First-principles data

According to GGA-PBE, Bi1 O3 Sc1 in Cm, #8 has a density of 6.929 g cm⁻³, an average nearest-neighbour interatomic distance of 2.116 Å, a unit cell dimension a of 13.59 Å, a unit cell dimension b of 3.384 Å, a unit-cell edge length c of 7.132 Å and an interaxial angle β in the conventional cell of 118.1 deg. At the GGA-PBE level, Hf3 Mn1 in P4/mmm, #123 shows a density of 12.90 g cm⁻³, an average nearest-neighbour interatomic distance of 2.834 Å, a unit cell dimension a of 3.207 Å, a unit-cell edge length c of 7.391 Å and an average first-shell bond length around the Hf site of 3.126 Å. At the GGA-PBE level, Al1 Cu1 in P4/nmm, #129 shows a density of 5.406 g cm⁻³, an average nearest-neighbour interatomic distance of 2.563 Å, a unit cell dimension a of 2.869 Å, a unit-cell edge length c of 6.759 Å and an average of the 12 shortest interatomic distances from the Al site of 2.774 Å. Measurements on Al1 Cu1 (body-centered orthorhombic) find a density of 5.13 g/cm³. At the PBE+D3(BJ) level, NbReS4 in P-3m1 shows a density of 6.298 g cm⁻³, an average nearest-neighbour interatomic distance of 2.422 Å, a unit cell dimension a of 3.263 Å, a unit-cell edge length c of 23.29 Å and an average of the 6 shortest interatomic distances from the Nb site of 2.455 Å. According to rev-vdW-DF2, B2 N1 P1 in P-6m2, #187 has a density of 2.256 g cm⁻³, an average nearest-neighbour interatomic distance of 1.688 Å, a unit cell dimension a of 2.924 Å, a unit-cell edge length c of 6.621 Å and an average of the 3 shortest interatomic distances from the B site of 1.688 Å. At the PBE+D3(BJ) level, Hf3S4Se2 in P-3m1 (P-3m1 order with 33% unlike pairs) shows a density of 6.764 g cm⁻³, an average nearest-neighbour interatomic distance of 2.565 Å, a unit cell dimension a of 3.638 Å and a unit-cell edge length c of 17.60 Å. At the GGA-PBEsol level, fcc Ag shows a density of 10.74 g cm⁻³, an average nearest-neighbour interatomic distance of 2.867 Å, a unit cell dimension a of 4.055 Å and an average of the 12 shortest interatomic distances from the Ag site of 2.867 Å. As measured, it has a density of 10.5 g/cm³ (pure) and a = 4.09 Å (fcc). According to r2SCAN+D3(BJ), TiZrS4 in P-3m1 has a density of 3.542 g cm⁻³, an average nearest-neighbour interatomic distance of 2.494 Å, a unit cell dimension a of 3.548 Å, a unit-cell edge length c of 22.99 Å and an average of the 6 shortest interatomic distances from the Ti site of 2.451 Å. At the r²SCAN level, Al2 La1 Lu1 O6 in P4/mmm, #123 shows a density of 7.470 g cm⁻³, an average nearest-neighbour interatomic distance of 2.001 Å, a unit cell dimension a of 3.722 Å, a unit-cell edge length c of 7.441 Å and an average of the 12 shortest interatomic distances from the Lu site of 2.600 Å. According to GGA-PBE, C5 Hf1 Si4 in P3m1, #156 has a density of 5.033 g cm⁻³, an average nearest-neighbour interatomic distance of 1.922 Å, a unit cell dimension a of 3.183 Å, a unit-cell edge length c of 13.20 Å and an average of the 4 shortest interatomic distances from the Hf site of 2.110 Å. At the GGA-PBE level, HfTaW in Imma shows a density of 15.67 g cm⁻³, an average nearest-neighbour interatomic distance of 2.864 Å, a unit cell dimension a of 5.378 Å, a unit cell dimension b of 5.564 Å, a unit-cell edge length c of 7.696 Å and an average of the 6 shortest interatomic distances from the Ta site of 2.746 Å. At the GGA-PBEsol level, H1 Na1 S1 in Pbcm, #57 shows a density of 1.888 g cm⁻³, an average nearest-neighbour interatomic distance of 1.838 Å, a unit cell dimension a of 3.697 Å, a unit cell dimension b of 7.136 Å, a unit-cell edge length c of 7.475 Å and an average first-shell bond length around the S site of 1.366 Å. As measured, H1 Na1 S1 (rhombohedral, R-3m) has a density of 1.79 g/cm³. At the GGA-PBEsol level, Ga1 P2 Tl1 in R3m, #160 shows a density of 5.957 g cm⁻³, an average nearest-neighbour interatomic distance of 2.415 Å, a unit cell dimension a of 4.038 Å, a unit-cell edge length c of 19.90 Å and an average of the 4 shortest interatomic distances from the Ga site of 2.413 Å. According to GGA-PBEsol, Ge1 Se3 Sn2 in P-3m1, #164 has a density of 6.148 g cm⁻³, an average nearest-neighbour interatomic distance of 2.887 Å, a unit cell dimension a of 4.105 Å, a unit-cell edge length c of 10.12 Å and an average of the 6 shortest interatomic distances from the Se site of 2.911 Å. According to GGA-PBE, ordered Al<sub>0.5</sub>In<sub>0.5</sub>Cu in P2/m, #10 has a density of 6.862 g cm⁻³, an average nearest-neighbour interatomic distance of 2.645 Å, a unit cell dimension a of 4.508 Å, a unit cell dimension b of 3.183 Å, a unit-cell edge length c of 4.873 Å and an interaxial angle β in the conventional cell of 111.5 deg. At the GGA-PBEsol level, O6 S1 Se1 Sr2 in Pm, #6 shows a density of 4.375 g cm⁻³, an average nearest-neighbour interatomic distance of 1.823 Å, a unit cell dimension a of 4.421 Å, a unit cell dimension b of 5.352 Å, a unit-cell edge length c of 6.404 Å and an interaxial angle β in the conventional cell of 106.8 deg. At the r²SCAN level, Li5HfNAs2 in P4/mmm shows a density of 4.662 g cm⁻³, an average nearest-neighbour interatomic distance of 2.240 Å, a unit cell dimension a of 5.620 Å, a unit-cell edge length c of 4.251 Å and an average of the 2 shortest interatomic distances from the Hf site of 2.126 Å. At the GGA-PBEsol level, Cs1 Li1 Nb2 Se6 in R32, #155 shows a density of 5.457 g cm⁻³, an average nearest-neighbour interatomic distance of 2.622 Å, a unit cell dimension a of 6.998 Å, a unit-cell edge length c of 17.21 Å and an average of the 2 shortest interatomic distances from the Se site of 2.557 Å. At the r²SCAN level, SrSbP in P4/nmm shows a density of 4.578 g cm⁻³, an average nearest-neighbour interatomic distance of 2.657 Å, a unit cell dimension a of 4.446 Å, a unit-cell edge length c of 8.823 Å and an average first-shell bond length around the Sb site of 2.465 Å. At the DFT-LDA level, In1 Mn6 N2 Zn1 in P4/mmm, #123 shows a density of 8.531 g cm⁻³, an average nearest-neighbour interatomic distance of 2.016 Å, a unit cell dimension a of 3.743 Å, a unit-cell edge length c of 7.471 Å and an average of the 12 shortest interatomic distances from the In site of 2.680 Å. According to GGA-PBEsol, Fe2 La1 Pb2 in I4/mmm, #139 has a density of 9.877 g cm⁻³, an average nearest-neighbour interatomic distance of 2.786 Å, a unit cell dimension a of 4.316 Å, a unit-cell edge length c of 12.01 Å and an average of the 8 shortest interatomic distances from the La site of 3.397 Å. According to GGA-PBEsol, Al1 As2 B3 N2 in R3m, #160 has a density of 4.445 g cm⁻³, an average nearest-neighbour interatomic distance of 1.748 Å, a unit cell dimension a of 3.149 Å, a unit-cell edge length c of 30.97 Å and an average of the 3 shortest interatomic distances from the Al site of 1.920 Å. According to GGA-PBEsol, rock-salt SrO in Fm-3m, #225 has a density of 5.119 g cm⁻³, an average nearest-neighbour interatomic distance of 2.562 Å, a unit cell dimension a of 5.123 Å and a shortest interatomic distance involving Sr of 2.562 Å. When it is measured, the density is 5.1 g/cm³ (rock-salt) and a = 5.14 Å (rock salt, 298 K). At the GGA-PBEsol level, Nb1 S8 Ti1 V2 in Pm, #6 shows a density of 3.826 g cm⁻³, an average nearest-neighbour interatomic distance of 2.280 Å, a unit cell dimension a of 4.757 Å, a unit cell dimension b of 4.719 Å, a unit-cell edge length c of 9.652 Å and an interaxial angle β in the conventional cell of 91.25 deg.